DFT results

At the transition-state theory on r2SCAN+rVV10 level, the reaction O-H* + MoF6 → O-MoF5* + HF at a full inhibitor layer of (dimethylamino)trimethylsilane (bound by SiMe3(NMe2) + H* → SiC3H9* + C2H7N; 2.8 per nm²) on a-SiO$_{2}$ with a surface OH coverage of 4.1 per nm² (1.45 nm² supercell, gas pressure 10 Pa) (remark: not checked against measurements; one patch of a glass that a learned potential made; the slab has a lower form; with estimated vibrations) shows a lg(r$_{net}$ / s⁻¹) per site, competing pathways excluded, T = 250 °C of -13.8, a lg(r$_{net}$ / s⁻¹) per site, competing pathways excluded, T = 400 °C of -10.6 and a lg(r$_{net}$ / s⁻¹) per site, competing pathways excluded, T = 550 °C of -8.4.